Computed values

Compound  Symmetry  Method  Result
Ga3N2As  R32  r2SCAN+rVV10  density 4.228 g/cm³; mean distance to the nearest neighbour 1.934 Å; lattice constant a 5.573 Å; lattice constant c 27.34 Å; mean distance from the Ga site to its first shell of neighbours 1.850 Å
Cd5Hg2STe6  Cm  Stillinger-Weber (force field)  lowest optical phonon at the zone centre (negative if imaginary) 37.75 cm⁻¹